Q: What does r2SCAN+U give for the (11$\bar{2}$0) SrNiO$_3$ surface (P6$_3$mc) (terminated by O over SrNiO)?
A: The surface energy is 1.02 J m⁻².

Task: estimate the r²SCAN result for the (10$\bar{1}$1) Hf$_3$Nb$_2$Ga$_3$ surface (P6$_3$/mcm) (terminated by a half layer of Hf over Ga).
Answer: surface energy 2.33 J m⁻²

Task: estimate the r²SCAN result for the (001) LaPtAl surface (Pnma) (terminated by Al over Pt).
Answer: surface energy 1.32 J m⁻²

Task: estimate the r²SCAN result for the (113) La$_2$IrIn$_8$ surface (P4/mmm) (terminated by 2 In over LaIn).
Answer: surface energy 0.85 J m⁻²

Task: estimate the r2SCAN+rVV10 result for the (0001) trigonal Mg$_3$Sb$_2$ surface (terminated by Mg over Sb).
Answer: surface energy 0.70 J m⁻²

Q: What does r2SCAN+rVV10 give for the (111) surface of PrTeCl (P4/nmm) (ending in Pr over Te)?
A: The surface energy is 0.61 J m⁻².

Task: estimate the r²SCAN result for the (20-1) surface of Y4N2Te2Se (C2/m) (ending in half a plane of Se over YTe).
Answer: surface energy 0.57 J m⁻²

Q: What does r²SCAN give for the (100) surface of tetragonal perovskite TiSnO3 (P4mm) (ending in half a plane of SnO over TiO2)?
A: The surface energy is 0.71 J m⁻².

Q: What does r²SCAN give for the (10-10) surface of Sc2Fe3Si (P63/mmc) (ending in Sc2Fe over 2 Fe)?
A: The surface energy is 2.04 J m⁻².

Q: What does r2SCAN+rVV10 give for the (11$\bar{2}$0) HgGa$_4$Sb$_4$Te surface (R3m) (terminated by HgGa$_4$Sb$_4$Te over HgGa$_4$Sb$_4$Te)?
A: The surface energy is 0.57 J m⁻².

Q: What does r²SCAN give for the (010) SrGa$_2$O$_4$ surface (P2$_1$/c) (terminated by O over 2 O)?
A: The surface energy is 1.31 J m⁻².

Task: estimate the r2SCAN+rVV10 result for the (001) surface of AgCuSnTe3 (P21/m) (ending in AgTe2 over Sn).
Answer: surface energy 0.38 J m⁻²

Task: estimate the r2SCAN+rVV10 result for the (001) BaPt$_2$P surface (I4$_1$/amd) (terminated by a half layer of Pt over BaP).
Answer: surface energy 1.13 J m⁻²

Task: estimate the r²SCAN result for the (100) Heusler ScPd$_2$Al surface (terminated by a half layer of Pd over ScAl).
Answer: surface energy 1.75 J m⁻²

Task: estimate the r2SCAN+rVV10 result for the (102) AgCuIn$_2$Se$_4$ surface (I$\bar{4}$2m) (terminated by Se over AgCuIn$_2$Se$_2$).
Answer: surface energy 0.49 J m⁻²

Task: estimate the r²SCAN result for the (01$\bar{1}$1) alpha-Zr$_2$N$_2$S surface (terminated by N over Zr).
Answer: surface energy 1.07 J m⁻²

Q: What does r²SCAN give for the (001) YPdGa surface (Pnma) (terminated by Ga over Pd)?
A: The surface energy is 1.55 J m⁻².

Task: estimate the r²SCAN result for the (101) SmAuAl surface (Pnma) (terminated by Sm$_2$Au over Al).
Answer: surface energy 1.06 J m⁻²

Q: What does r2SCAN+U give for the (0001) GaVO$_3$ surface (P6$_3$/mmc) (terminated by a half layer of GaO over O)?
A: The surface energy is 1.40 J m⁻².

Task: estimate the r²SCAN result for the (20$\bar{1}$) brannerite-type ZnV$_2$O$_6$ surface (terminated by O over V).
Answer: surface energy 0.75 J m⁻²

Task: estimate the r2SCAN+rVV10 result for the (100) CaMnBi$_2$ surface (P4/nmm) (terminated by CaMnBi$_2$ over CaMnBi$_2$).
Answer: surface energy 0.77 J m⁻²

Task: estimate the r²SCAN result for the (101) DyCr$_2$Si$_2$ surface (I4/mmm) (terminated by a half layer of Dy over Cr).
Answer: surface energy 1.96 J m⁻²

Q: What does r²SCAN give for the (10$\bar{1}$1) PrNi$_5$ surface (P6/mmm) (terminated by a half layer of Ni over Ni and PrNi$_2$)?
A: The surface energy is 2.05 J m⁻².

Task: estimate the r²SCAN result for the (001) Ag$_2$SiS$_3$ surface (P2$_1$/c) (terminated by a half layer of Ag over 2 S, Ag, S, 2 Si, S, Ag, 2 S and 2 Ag).
Answer: surface energy 0.22 J m⁻²

Task: estimate the r²SCAN result for the (110) LaAu surface (Cmcm) (terminated by La over Au).
Answer: surface energy 1.02 J m⁻²

Q: What does r²SCAN give for the (31$\bar{1}$) Y$_2$Hf$_2$N$_3$ surface (C2/m) (terminated by Hf over Y$_2$N$_3$)?
A: The surface energy is 1.32 J m⁻².

Task: estimate the r²SCAN result for the (010) surface of Ag3BiCd2O6 (C2/m) (ending in Cd over AgO2).
Answer: surface energy 0.63 J m⁻²

Task: estimate the r²SCAN result for the (001) surface of MgPd5Te (P4/mmm) (ending in half a plane of Te over 2 Pd).
Answer: surface energy 1.04 J m⁻²

Task: estimate the r²SCAN result for the (010) PrCrB$_4$ surface (Pbam) (terminated by 2 B over Pr).
Answer: surface energy 2.39 J m⁻²

Q: What does r²SCAN give for the (210) surface of CoSbS (P213) (ending in Co over Sb2S2)?
A: The surface energy is 1.03 J m⁻².

Q: What does r²SCAN give for the (110) Zr$_4$CN$_3$ surface (Pm$\bar{3}$m) (terminated by a half layer of Zr$_2$N$_2$ over Zr$_2$CN)?
A: The surface energy is 2.32 J m⁻².

Task: estimate the r²SCAN result for the (001) surface of CuAl (Pnma) (ending in CuAl over CuAl).
Answer: surface energy 1.29 J m⁻²